First-principles data

Crystal & System & Method & Remark & C_Q(¹⁷O) [MHz] \\
\hline
low-density a-InGaZnO$_{4}$ model with ρ = 5.24 g·cm⁻³ & O atom (bonded to 1 In, 1 Ga and 2 Zn; to 1 In, 1 Ga and 1 Zn without the defect; 3.09 Å from the defect) at interstitial H (charge -1; as a hydroxyl; nearest metals Ga at 2.5 Å, In at 2.6 Å, Zn at 2.8 Å, In at 3.0 Å and In at 3.1 Å) & LAK on r2SCAN geometries & such values missed their lab check; a learned potential made the glass; metals trap two of the electrons, and in HSE06 such forms are almost never as stable as charge +1 & 3.44 \\